At the r2SCAN+rVV10 level, AgC2O2 (P21/c) shows a calculated band gap of 1.57 eV. At the r2SCAN, with independent particles level, Al₄Ir₂Mn (#166) shows a film's extinction coefficient k at 365 nm of 1.86 and a film's refractive index n at 365 nm of 2.15. According to HSE06, Bi₅LaO₉ (#8) has a density-of-states mass of the holes in HSE06 of 8.16 mₑ, a complexity factor of the holes in HSE06 of 5.3, a hole mass in HSE06, in the lightest direction of 0.91 mₑ, a least vertical distance from the holes' band to the next, near its edge, in HSE06 of 0.30 eV, an assured complexity factor of the holes in HSE06 of 4.6 and an assured density-of-states mass of the holes in HSE06 of 6.58 mₑ. At the r2SCAN+U level, MoMn₂CaBa₄O₁₂ (#160) shows a free path beyond which half of the heat is carried at 300 K by the Boltzmann equation in r2SCAN+U of 3.2 nm and a share of the heat-carrying phonons' scattering that is by four-phonon collisions at 300 K by the Boltzmann equation in r2SCAN+U of 22.9 %. According to r2SCAN, the (11-20) surface of Sc6TcBi2 (P-62m) has a surface energy of 1.03 J/m². At the r2SCAN level, AuCuHf (#107) shows a shear modulus of 43 GPa and a Young's modulus of 117 GPa. According to r2SCAN+rVV10, ordered AlSb₀.₅P₀.₅ (#122) has a lattice thermal conductivity along a at 300 K by the Boltzmann equation in r2SCAN of 32.55 W/(m K), a lattice thermal conductivity along b at 300 K by the Boltzmann equation in r2SCAN of 32.55 W/(m K), a lattice thermal conductivity along c at 300 K by the Boltzmann equation in r2SCAN of 30.18 W/(m K), a free path beyond which half of the heat is carried at 300 K by the Boltzmann equation in r2SCAN of 539.5 nm, a mean lattice thermal conductivity with one isotope of each element at 300 K by the Boltzmann equation in r2SCAN of 32.14 W/(m K) and a share of the heat-carrying phonons' scattering that is by four-phonon collisions at 300 K by the Boltzmann equation in r2SCAN of 7.7 %. According to HSE06, silver indium sulfide (#33) has a formation energy of -0.56 eV per atom. At the r2SCAN level, the (3 3 2) BeFe₂ surface (#140) shows a surface energy of 2.68 J/m². According to r2SCAN, ordered MgSe₀.₂S₀.₈ (#139) has a density of 3.00 g/cm³, an energy above competing phases of 13 meV/atom and a cohesive energy of 3.91 eV/atom. At the HSE06 level, CuLa₂CsSe₄ (#63) shows a calculated least direct gap of 1.91 eV. According to r2SCAN+rVV10, ordered TlIn₀.₅Ga₀.₅Te₂ (#121) has a volume of 31.8 Å³ per atom. According to r2SCAN+rVV10, ordered SnSe₀.₅S₀.₅ (#31) has a bulk modulus of 31 GPa. According to r2SCAN, Ga₃Pd₂Sm (#191) has a formation energy of -0.80 eV per atom. According to r2SCAN, the (1 0 0) VCsTeO₆ surface (#74) has a surface energy of 0.64 J/m². At the r2SCAN level, AlHf₂Ge₃ (#38) shows a bulk modulus of 121 GPa. According to HSE06, MoTeSe (#164) has a calculated band gap of 0.93 eV. At the r2SCAN+rVV10 level, MgCu₂GeTe₄ (#121) shows a calculated least direct gap of 0.40 eV. According to HSE06, ordered CdSe₀.₅S₀.₅ (#122) has a calculated band gap of 1.76 eV. According to Boltzmann equation in r2SCAN, germanium disulfide (#122) has a share of the lattice thermal conductivity that is tunnelling between modes at 300 K by the Boltzmann equation in r2SCAN of 1.01 %, a ratio of the best direction's lattice thermal conductivity to the worst's at 300 K by the Boltzmann equation in r2SCAN of 1.37, a lattice thermal conductivity in its worst direction at 300 K by the Boltzmann equation in r2SCAN of 6.55 W/(m K), a mean width of the phonons, as a share of their frequency, at 300 K by the Boltzmann equation in r2SCAN of 0.63 % and a mean lattice thermal conductivity at 300 K by the Boltzmann equation in r2SCAN of 7.36 W/(m K). At the TASK level, AlGaTe₃ (#9) shows a calculated excess of the least direct gap over the band gap in TASK of 0.29 eV. According to HSEsol, TaCuAg₂Te₄ (#111) has a formation energy of -0.32 eV per atom. At the Meep, on r2SCAN level, Al₄Co₅Ge (#166) shows a contrast of the mask's dense lines of 97.8 % and a mask's difference in best focus between two pitches of 5.8 nm. According to G0W0@r2SCAN (with r2SCAN's spin-orbit coupling added), CdGa4Sb4Se (R3m) has a calculated least direct gap by G0W0 with spin-orbit coupling of 0.41 eV and a calculated excess of the least direct gap over the band gap by G0W0 with spin-orbit coupling of 0.00 eV.